{"compound": "K3CeNp3S8", "space_group": "R-3m", "method": "r2SCAN+rVV10", "sizes of spin moments (with spin-orbit coupling, Ce) [μB]": 0.73, "sizes of spin moments (with spin-orbit coupling, Np) [μB]": 3.34}
{"compound": "RbOsF6", "space_group": "R-3", "method": "r2SCAN meta-GGA", "sizes of spin moments (with spin-orbit coupling, Os) [μB]": 1.37}